{"compound": "Cr2Mo", "space_group": "P6_3/mmc", "system": "neutral interstitial C, 36-atom cell, Cr-rich", "method": "r²SCAN+rVV10", "defect formation enthalpy ΔHf [eV]": 0.2}